First-principles data

AgZnInS₃ [No. 8]; PET-OMAD-S (machine-learned potential); lowest ω_opt(Γ) (< 0 if imaginary) 42.66 cm⁻¹
Rh₇Al [No. 225]; PET-OMat-S (machine-learned potential); lowest ω_opt(Γ) (< 0 if imaginary) 107.5 cm⁻¹
CdSiPBi [No. 24], +1.2% uniaxial strain along [010]; PET-OMat-S (machine-learned potential); lowest ω_opt(Γ) (< 0 if imaginary) 30.13 cm⁻¹
RaPbSO₆ [No. 149]; PET-MAD-S 1.6 (machine-learned potential); lowest ω_opt(Γ) (< 0 if imaginary) 58.79 cm⁻¹
W₂Re [No. 65]; DFT (PBEsol); lowest ω_opt(Γ) (< 0 if imaginary) 92.15 cm⁻¹
Mg₂PbSiSb₄ [No. 82]; r2SCAN meta-GGA; lowest ω_opt(Γ) (< 0 if imaginary) 42.66 cm⁻¹
TiTaNb₂ [No. 216]; DFT (PBEsol); lowest ω_opt(Γ) (< 0 if imaginary) 107.6 cm⁻¹
Mg₅S₄Te [No. 119], +2% biaxial strain in the (001) plane; SG4; lowest ω_opt(Γ) (< 0 if imaginary) 48.55 cm⁻¹; average electronic part of the relative permittivity 4.605; direction-averaged n(0) 2.146; ne − no -0.001
CaPd₂AsP₃ [No. 44], +2.4% biaxial strain in the (001) plane; BEEF-vdW; lowest ω_opt(Γ) (< 0 if imaginary) 29.42 cm⁻¹
Li2PbGeCl6 [R3]; DFT (PBEsol); lowest ω_opt(Γ) (< 0 if imaginary) 59.39 cm⁻¹; average electronic part of the relative permittivity 4.096; direction-averaged n(0) 2.024; ne − no -0.011
ZnY₃N [No. 221]; DFT (PBEsol); lowest ω_opt(Γ) (< 0 if imaginary) 97.84 cm⁻¹
Ti2Ni3Al [P4/mmm]; HSE06 hybrid DFT; lowest ω_opt(Γ) (< 0 if imaginary) -109.8 cm⁻¹